{"formula": "ScTiP", "sg": "P4/nmm", "case": "(101) surface, 13.1 Å film", "xc": "HSEsol", "remark": "doubtful: it includes the strain energy of another functional's geometry", "surface energy [J/m2]": 2.4}
{"formula": "tetragonal YNbSi", "sg": "P4/nmm", "case": "scandium incorporated on the niobium sublattice (ScNb), on 1 of 8 sublattice sites", "xc": "DFT-PBEsol", "density of states within about 0.4 eV of the Fermi level [states/eV per atom]": 0.827}
{"formula": "rhombohedral ScCr2AlS6", "sg": "R3", "case": "neutral aluminum-on-chromium antisite (AlCr) (site 2 of 2), simulation box of 30 atoms", "xc": "TM", "net spin moment of the cell [μB]": 15.01, "largest spin moment on one atom [μB]": 2.897}
{"formula": "orthorhombic Pd2Ge3", "sg": "Pnma", "case": "(001) facet, t_film = 9.5 Å", "xc": "DFT-r2SCAN", "density of states within about 0.2 eV of the Fermi level [states/eV per atom]": 0.303}
{"formula": "orthorhombic Ag2GeS3", "sg": "Imm2", "case": "(100) facet, t_film = 5.7 Å", "xc": "DFT-PBEsol", "electron affinity [eV]": 4.7}
{"formula": "ScFeSi", "case": "(100) slab, thickness ≈ 10 Å, indices referred to the ordered cell", "xc": "DFT-PBEsol", "work function [eV]": 4.3}
{"formula": "monoclinic Y2Ag2SeSTe2", "sg": "Cm", "xc": "B3LYP", "remark": "doubtful: it includes the strain energy of another functional's geometry", "energy of mixing from YAgSeTe and YAgSTe in the R-3m structure [meV/atom]": 8.738}
{"formula": "monoclinic MgAu3Cu", "sg": "C2/c", "case": "lithium incorporated on the magnesium sublattice (LiMg), on 1 of 6 sublattice sites", "xc": "r2SCAN+rVV10", "remark": "doubtful: it includes the strain energy of another functional's geometry", "substitution energy [eV]": 0.2}
{"formula": "La4BiAsSe2", "sg": "P2/m", "case": "neutral As interstitial, 32-atom cell", "xc": "DFT-PBEsol", "density of states within about 0.4 eV of the Fermi level [states/eV per atom]": 0.474}
{"formula": "monoclinic SrP2", "sg": "P2_1/c", "case": "(001) facet, t_film = 5.9 Å", "xc": "sX-LDA", "remark": "doubtful: it includes the strain energy of another functional's geometry", "surface energy [J/m2]": 0.7}
{"formula": "hexagonal barium disilicide", "sg": "P6/mmm", "case": "copper incorporated on the silicon sublattice (CuSi), on 1 of 24 sublattice sites", "xc": "DFT-r2SCAN", "remark": "doubtful: the cells may differ in a second way, such as a distortion that only some of them made, so their differences needn't come from the stated change", "density of states within about 0.4 eV of the Fermi level [states/eV per atom]": 0.438}
{"formula": "monoclinic RbCrCl3", "sg": "C2/c", "case": "(110) facet, t_film = 12.0 Å", "xc": "DFT-HSE06", "remark": "not the ground state", "theoretical band gap [eV]": 3.3}
{"formula": "cubic NbCo4Ni", "sg": "F-43m", "case": "tungsten incorporated on the niobium sublattice (WNb), on 1 of 4 sublattice sites", "xc": "DFT-r2SCAN", "density of states within about 0.4 eV of the Fermi level [states/eV per atom]": 1.034, "spin polarisation near the Fermi level [%]": -55.65, "net spin moment of the cell [μB]": 24.66, "largest spin moment on one atom [μB]": 1.786}
{"formula": "Cu2InGaO4", "sg": "Imm2", "case": "S substituting for O (site 4 of 4), 1 in 16", "xc": "GW (G0W0 from r2SCAN)", "theoretical widest gap near the Fermi level [eV]": 1.797, "theoretical gap between filled and empty levels [eV]": 1.797}
{"formula": "trigonal CsCaSbCl6", "sg": "P312", "case": "(11-20) facet, t_film = 3.5 Å", "xc": "PBEsol+D3(BJ)", "electron affinity [eV]": 3.9}
{"formula": "trigonal In4Ga2N3As3", "sg": "P3m1", "case": "cadmium incorporated on the indium sublattice (CdIn) (site 4 of 4), on 1 of 16 sublattice sites", "xc": "DFT-PBEsol", "substitution energy [eV]": 0.2}